We ran transition-state theory on optB88-vdW//r2SCAN+rVV10 on the reaction Ru(dmbd)(CO)3 → Ru(dmbd)(CO)2* + CO* (Ru(dmbd)(CO)3 = tricarbonyl(2,3-dimethylbutadiene)ruthenium) on clean Ru(0001) (supercell area 1.01 nm², p_gas = 10 Pa) (remark: r2SCAN+rVV10 missed its lab check on sticking probabilities; an upper limit; no saddle was found) and found that its log10 of the probability of reaction per gas-surface collision at 250 °C is 0.0.

When the gas-phase reaction SiH2Br2 → SiHBr2 + H is calculated with CCSD(T)//PBE0-D3(BJ), the enthalpy of bond dissociation at 298 K is 377.3 kJ mol⁻¹.

When EtCOOH adsorbed on bare CoSi2(111), ending in a Si-Co-Si trilayer (molecular adsorption, coverage 0.91 nm⁻²) is calculated with r2SCAN+rVV10 (remark: at best metastable, as a reacted form is lower in r2SCAN+rVV10), the energy cost of deforming the surface to its adsorbed geometry is 0.06 eV, the deformation energy of the adsorbate is 0.31 eV, the interaction energy (E_int) of the distorted fragments, adsorbate and surface is -1.47 eV and the dispersion component of the adsorption energy from the nonlocal correlation functional is -0.30 eV.

When interstitial F in amorphous In-Ga-Zn oxide (In:Ga:Zn = 3:2:1) (at a site where it rests at charge -1 as a fluoride ion, with F bonded to In at 2.14 Å, In at 2.26 Å, Ga at 2.31 Å, Fermi level at the conduction band minimum, against ½F2) is calculated with HSE06 (remark: a learned potential made the glass; not checked against measurements; one site in one model), the defect formation energy E^f[X^q] for q = -1 is -2.45 eV.

We ran PBEsol (partly with r2SCAN force constants) + T-matrix and Boltzmann transport on the Si vacancy in 3C-SiC in F-43m, No. 216 (charge state +2, free-carrier scattering neglected, defect concentration 1 × 10²⁰ cm⁻³, T = 300 K, RTA) (remark: the same calculation in r2SCAN missed its lab check on dopants that give free carriers; the defect's scattering is probably a little low; may not be converged in the phonon mesh; the change in the bonds probably reaches beyond the atoms calculated; rough, as its electronic state depends on the k-points; a lower structure may have been missed; this charge state may not be the stable one; sensitive to a small gap between the defect's levels) and found that its ν at 50% cumulative κL is 2.0 THz and its mean free path below which phonons carry 50% of the heat is 1500 nm.

When Pd_6 cluster on the clean AlN(10-10) surface (before reaction with the surface) is calculated with PBEsol (remark: the same calculation in r2SCAN+rVV10 missed its lab check; a larger cell may hold a lower, longer shape; the program warned about an electronic state), the energy of the heaped or upright form less the flat-lying form is 0.34 eV.

We ran HSE06 ΔSCF on r2SCAN+rVV10 geometries on a surface O atom (bonded to H and Si, and to B of the adsorbate; donating an H bond to O; 0.1 Å below the adsorbate-free surface's top heavy atom) beside intact adsorbed BCl3 on OH- and H-passivated Si(100)-2×1 (one of each per dimer, OH lining one side of the row and H the other) (adsorbate coverage of 0.85 per nm²) (remark: its lab check passed, but had no case like this; at best metastable, as a reacted form is lower) and found that its O 1s XPS binding energy referred to the vacuum level of the surface before adsorption and calibrated to a single measured peak is 538.19 eV.

We ran r2SCAN on P at the fcc Cu Σ5 (310)[001] symmetric tilt GB (one Cu atom replaced by solute per 0.81 nm² of GB, 1.6 Å from the boundary plane) (remark: this method missed its lab check) and found that its energy change on moving the solute from a substitutional site in bulk Cu to the segregation site is -0.29 eV.

We ran PBEsol on vacancy-mediated B diffusion on the La sublattice in A-La2O3 (path: the lowest for long-range travel within one plane, charge -3) (remark: not checked against measurements) and found that its activation barrier for hopping is 1.52 eV.

We ran r2SCAN ΔSCF on a Ga atom (neighbours O at 1.94, 1.97, 2.00, 2.02, 2.06 and 2.20 Å; nearest metal Zn at 2.87 Å) in amorphous multicomponent oxide with In, Ga and Zn cations in a mole ratio of 5:1:3 (no defects, quench #4) (remark: not checked against measurements; a learned potential made the glass) and found that its core-electron binding energy shift ΔCEBE of Ga 2p from the Ga mean in the defect-free film is -0.19 eV.

When the dissociation of adsorbed CH2C(CH)O into adsorbed CH2C(C)O and H on Rh(111) is calculated with optB88-vdW//rev-vdW-DF2 (remark: the same calculation in rev-vdW-DF2 missed its lab check), the reaction barrier measured from the adsorbed reactant is 0.47 eV.

When a loss peak (mostly the O-H stretch of weakly hydrogen-bonded OH bonded to Si) in the infrared difference spectrum (after less before, reacting groups only, field normal to the surface, 20 cm-1 line width) of the step O-H* + Si(nPr)(OMe)3 → O-Si(nPr)(OMe)2* + MeOH on hydroxylated α-cristobalite SiO2(101) (single silanols, 4.9 OH/nm²) (cell area 1.6 nm²) is calculated with r2SCAN+rVV10 (remark: not checked against measurements; the product may have lower forms), the IR intensity loss per cell (equivalent single line of the same peak height) is 53 km/mol.